Computed values

According to LDA, a neutral fluorine interstitial in Bi2Sb2SeTe5 (C2/m, monoclinic) (30-atom supercell) has a theoretical widest band gap in the vicinity of the Fermi level of 0.205 eV and a theoretical energy separation between the highest filled and lowest empty states of 0.000 eV.
According to HSE, a (110)-oriented clinopyroxene FeNaGe2O6 surface (film thickness 13.1 Å) (remark: not the ground state) has a surface energy σ of 0.58 J/m².
According to r²SCAN, a neutral titanium antisite on the molybdenum site in Al2MoTi3 (P-3m1, trigonal) (54-atom supercell) has a largest host-atom relaxation distance of 0.030 Å.
According to HSE, a neutral nitrogen vacancy (next to 1 Ga and 3 In) in GaIn3ScN5 (R3m, rhombohedral) (pure-element reservoirs, 30-atom supercell) (remark: doubtful: it includes the strain energy of another functional's geometry) has an E_f of 2.00 eV.
At the HISS level, a (100)-oriented Hg4CdS2Se3 surface (Imm2, orthorhombic) (film thickness 8.5 Å) shows an IP of 6.28 eV.
At the r²SCAN level, indium substituting for gallium in GaPd2La (R-3m, rhombohedral) (1/8 substitution) shows a substitution energy of 0.25 eV.
According to r²SCAN, a (010)-oriented AuTlI6 surface (C2/m, monoclinic) (film thickness 11.2 Å) has an EA of 4.85 eV.
At the r2SCAN+rVV10 level, a neutral oxygen vacancy in InSb2O4Br (P4/mmm, tetragonal) (pure-element reservoirs, 32-atom supercell) shows an E_f of 4.49 eV.
According to HSE, zinc substituting for aluminum (5-fold site) in Al8Ag3Y3 (C2/m, monoclinic) (1/16 substitution) has a substitution energy of -0.11 eV.
At the GGA-PBEsol level, AlScN2 (P4/nmm, tetragonal) shows an atomic volume of 9.9 A^3/atom.
At the GGA-PBEsol level, BiIn4Te3 (I4/mmm, tetragonal) shows a D(E) averaged from about 0.4 eV below to about 0.4 eV above E_F of 0.359 states/eV per atom.
At the HISS level, TaZrSi (P4/nmm, tetragonal) (remark: doubtful) shows a D(E) averaged from about 0.2 eV below to about 0.2 eV above E_F of 0.298 states/eV per atom.
According to MACE-MPA-0 (machine-learned potential), a neutral thallium vacancy in InTlK2O4 (P2/m, monoclinic) (pure-element reservoirs, 32-atom supercell) has an E_f of 4.90 eV.
According to r²SCAN, a (100)-oriented VWO4 surface (Pmn21, orthorhombic) (film thickness 5.6 Å) has an EA of 4.00 eV.
According to PET-MAD-S 1.6 (machine-learned potential), Zr3Sb4 (I4/mmm, tetragonal) has a formation energy per atom of -0.60 eV/atom.
According to r²SCAN, a neutral aluminum vacancy (site 2 of 2) in Al3Zr12Hf (P4/mmm, tetragonal) (32-atom supercell) has a mean radial displacement of the defect's first coordination shell (positive outward) of 0.008 Å and a largest host-atom relaxation distance of 0.040 Å.
At the HISS+SOC level, a (010)-oriented Rh2Ti surface (Cmmm, orthorhombic) (film thickness 11.8 Å) shows an E_vac − E_F of 5.02 eV.
According to r²SCAN, the (100) surface of Ti2Ni2Sn (P42/mnm) (13.5 Å film) has an average nearest-neighbor distance of 2.492 Å, a film thickness measured between the outermost atomic centers of 12.26 Å and a shortest interatomic contact of 2.351 Å.
At the GGA-PBEsol level, a (001)-oriented UPO4Cl surface (Cmcm, orthorhombic) (film thickness 7.0 Å) shows an IP of 4.59 eV.
According to BLYP, a neutral arsenic vacancy (site 3 of 4) in AlGa7P4As4 (R3m, rhombohedral) (48-atom supercell) (remark: doubtful) has a net μ_spin per cell of 0.360 μB and a largest atomic spin magnetic moment of 0.041 μB.
According to HSE, sulfur substituting for oxygen (site 1 of 2) in TaLa2NaO6 (R3, rhombohedral) (1/24 substitution) (remark: doubtful: the cell isn't fully relaxed) has a theoretical widest band gap in the vicinity of the Fermi level of 5.069 eV and a theoretical energy separation between the highest filled and lowest empty states of 5.069 eV.
According to MACE-MPA-0 (machine-learned potential), Fe5AlV2 (C222, orthorhombic) (remark: doubtful: the cell and its end members may not have kept one structure) has a mixing energy relative to VAl3 and VFe3 in the I4/mmm structure of -35.38 meV per atom.
At the N12 level, a (010)-oriented In2CaBa2Sb4 surface (C2/m, monoclinic) (film thickness 10.2 Å) shows an E_vac − E_F of 3.29 eV.
According to GGA-PBEsol, rhenium substituting for niobium in D022 Al3Nb (1/9 substitution) has a substitution energy of 1.45 eV.
At the r2SCAN+SOC level, a (100)-oriented Zn2Rh2Mg surface (P4/mbm, tetragonal) (film thickness 6.9 Å) shows a D(E) averaged from about 0.2 eV below to about 0.2 eV above E_F of 0.464 states/eV per atom.
According to GW (G0W0 from PBEsol), the (100) surface of BaCaTe4 (P4/nbm) (3.4 Å film) has a theoretical E_g^dir of 2.877 eV.
At the HSE level, Ir7NiSn4 (C2/m) shows a theoretical electronic band gap of 0.00 eV.
At the PET-OMat-S (machine-learned potential) level, a (100)-oriented NiTaP surface (Pnma, orthorhombic) (film thickness 6.0 Å) shows a surface energy σ of 2.33 J/m².
According to MACE-MPA-0 (machine-learned potential), Pd2La8Se2SO3 (C2/m, monoclinic) has a bulk elastic modulus of 71 GPa.
At the GGA-PBEsol level, Cu4As (I4/m, tetragonal) shows a minimum optical phonon frequency ω_min at the Γ point (imaginary modes negative) of 117.8 cm-1.
At the GGA-PBEsol level, titanium substituting for yttrium in YCaBa2Te4 (P2/m, monoclinic) (1/4 substitution) shows a D(E) averaged from about 0.4 eV below to about 0.4 eV above E_F of 0.334 states/eV per atom, a spin polarization near the Fermi level of 17.54 %, a net μ_spin per cell of 1.901 μB and a largest atomic spin magnetic moment of 1.596 μB.
According to r2SCAN+rVV10, Zr3TiCo2Ni2Ge4 (Pm) has a formation energy per atom of -0.73 eV/atom.